With RPBE//rev-vdW-DF2, we obtain for the reaction Ru(CH2CHCH2)2(cod)* → Ru(CH2CHCH2)2* + cod* on Ru(0001) precovered with 1.9 CH2CHCH2 per nm² (1.59 nm² cell, cod: 1,5-cyclooctadiene) (remark: DFT didn't follow the whole path; the saddle is mainly another motion than the bond's breaking; the clean surface's value is doubtful) a ΔE<sub>TS</sub> relative to the clean surface (gas-phase reference for both) of 1.03 eV.

With rev-vdW-DF2, we obtain for acetylacetonate loss Rh(acac)(CO)<sub>2</sub>* → Rh(CO)<sub>2</sub>* + acac* over Rh(111) carrying a preadsorbed Zn layer of 15.9 per nm² (1.57 nm² cell, acac: acetylacetonate) (remark: this method missed its lab check on clean surfaces' barriers; the saddle is mainly another motion than the bond's breaking; it binds differently on the clean surface) a ΔE<sub>TS</sub> relative to the clean surface (gas-phase reference for both) of 1.66 eV.

With rev-vdW-DF2, we obtain for the surface step CH<sub>3</sub>OH* + F* → CH<sub>3</sub>O* + HF* on an Mo(321) slab carrying 10.8 preadsorbed F atoms per nm² (surface cell area 1.11 nm²) (remark: this method missed its lab check on clean surfaces' barriers; it binds differently on the clean surface) a ΔE<sub>TS</sub> relative to the clean surface (gas-phase reference for both) of 1.17 eV.

Calculations on Ir(CH<sub>2</sub>CHCH<sub>2</sub>)<sub>3</sub>(ads) → Ir(CH<sub>2</sub>CHCH<sub>2</sub>)<sub>2</sub>(CH<sub>2</sub>CHCH)(ads) + H(ads) on Ir(111) at a NH precoverage of 5.6 nm⁻² (surface cell area 1.61 nm²) with rev-vdW-DF2 (remark: this method missed its lab check on clean surfaces' barriers; the layer has a lower arrangement that the search missed; the search may have missed a lower arrangement of the layer; the clean surface was searched harder than the layer; it binds differently on the clean surface) yield a ΔE<sub>TS</sub> relative to the clean surface (gas-phase reference for both) of 1.14 eV.

Calculations on the splitting of surface-bound WF<sub>6</sub> into adsorbed WF<sub>5</sub> and one fluorine adatom on the silicon-terminated (112) face of tetragonal WSi<sub>2</sub> precovered with 7.2 hydrogen atoms per square nanometer (surface cell area 1.24 nm²) with RPBE//rev-vdW-DF2 (remark: the layer rearranges into a higher form than its reference, and a lower one may exist; only an estimate, as no saddle converged; the clean surface's value is doubtful; it binds differently on the clean surface) yield a ΔE<sub>TS</sub> relative to the clean surface (gas-phase reference for both) of 0.65 eV.

With rev-vdW-DF2, we obtain for SiCl<sub>4</sub>* → SiCl<sub>3</sub>* + Cl* on the Si-terminated MnP-type RhSi(011) surface (b < a < c setting) with 12.6 Si nm⁻² preadsorbed (surface cell area 1.58 nm²) (remark: this method missed its lab check on clean surfaces' barriers; the search may have missed a lower arrangement of the layer; the saddle is mainly another motion than the bond's breaking; it binds differently on the clean surface) a ΔE<sub>TS</sub> relative to the clean surface (gas-phase reference for both) of -0.42 eV.